Crystal & Symmetry & Case & expt. & Theory & Remark & Result \\
\hline
Hf$_{2}$Sn$_{3}$S$_{5}$Se$_{5}$ & P3m1 & - & - & PBE+D3(BJ) & - & computed bandgap energy 0.46 eV \\
Zr$_{2}$Ni$_{2}$In & P4/mbm & (100) surface plane, 10.8 Å film & - & DFT (PBE) & - & computed bandgap energy 0.00 eV \\
MnS & I-4m2 & - & - & DFT (PBE) & - & unit-cell parameter a 3.913 Å; cell length c 5.380 Å \\
Pd & Fm-3m & - & a = 3.89 Å (fcc), density 12 g/cm³ (near STP) & DFT (PBE) & - & unit-cell parameter a 3.941 Å; theoretical density 11.55 g/cm³; ⟨d$_{NN}$⟩ 2.787 Å; avg. distance from Pd to its 12 NNs 2.787 Å \\
InSb-I & - & - & band gap 0.17 eV (298 K) & HSEsol & - & computed bandgap energy 0.00 eV \\
ZrTa$_{4}$C$_{5}$ & I4/m & Ge incorporated on the C sublattice (GeC) (next to 4 Ta and 2 Zr), 1 in 15 & - & DFT (PBEsol) & - & electronic density of states near the Fermi level (within about 0.4 eV) 0.319 states/eV per atom \\
K$_{2}$TiF$_{6}$ & P-3m1 & (10-10) surface plane, 14.8 Å film & - & r²SCAN+D3(BJ)-ATM & - & IP 7.83 eV \\
Ga$_{2}$AlP$_{3}$ & Imm2 & (100) surface plane, 11.7 Å film & - & HSE06@PBE & - & IP 5.93 eV \\
RhAl$_{3}$ & P4/mmm & (110) surface plane, 6.0 Å film & - & MACE-MPA-0 (machine-learned potential) & - & surface formation energy 1.28 J/m² \\
Al2PN & - & sheet & - & RPBE & - & IP 4.61 eV \\
Fe2STe & - & sheet & - & DFT (PBE) & doubtful & work function φ 4.81 eV \\
SrPd$_{2}$BiP & I4mm & (110) surface plane, 4.4 Å film & - & DFT (PBEsol) & - & surface formation energy 0.67 J/m² \\